* monoclinic ordered Mg0.5Zn0.5O [Cm], (010) surface plane, 4.9 Å thin film: DFT-PBEsol γ_surf 1.29 J m⁻²
* orthorhombic GaSc2N3 [Immm], (010) surface plane, 9.0 Å thin film: DFT-PBEsol valence band maximum below the vacuum level 4.03 eV
* CSi3 [Fmm2]: PET-OMat-S (machine-learned potential) volume per atom 15.6 Å³/atom
* orthorhombic ordered W0.5Mo0.5 [Cmmm], (100) surface plane, 9.4 Å thin film: DFT-PBEsol electron work function 4.15 eV
* cubic ordered BaZr0.5Ti0.5O3 [Fm-3m], neutral titanium vacancy (VTi), cell size N_atoms = 40: DFT-PBE mean outward relaxation of the nearest neighbours around the defect 0.133 Å, largest displacement of a host atom 0.133 Å
* MgNb2O6 [P-421m], (100) surface, 7.1 Å film: DFT-PBEsol (remark: doubtful: it includes the strain energy of another functional's geometry) γ_surf 1.11 J m⁻²
* monoclinic aluminium trichloride [C2/m], sheet, 3-layer: PBE+D3(BJ) electron affinity (EA) 2.52 eV
* rutile hafnium(IV) oxide, (110) surface plane, 6.9 Å thin film: revPBE electron affinity (EA) 3.21 eV; vs expt.: HfO2 (phase not stated): electron affinity = 2.5 eV